First-principles data

At the r²SCAN level, orthorhombic Pd5AgP2 (No. 71) shows a free-carrier plasma energy without interband screening of 4.06 eV, a minimum unscreened ħω_p over polarizations of 3.88 eV, a lowest plasmon energy of 16.42 eV, a plasmonic quality factor −ε1/ε2 at 633 nm of 0.36, an absorptance averaged over the solar spectrum in the opaque limit of 40 % and a visible light transmittance of a 10 nm film of 33 %.
At the r²SCAN level, Ba5Mg4Ag4 (I4/m) shows a free-carrier plasma energy without interband screening of 2.71 eV, a minimum unscreened ħω_p over polarizations of 2.26 eV, a lowest plasmon energy of 7.89 eV, a plasmonic quality factor −ε1/ε2 at 633 nm of 0.67, an absorptance averaged over the solar spectrum in the opaque limit of 34 % and a visible light transmittance of a 10 nm film of 36 %.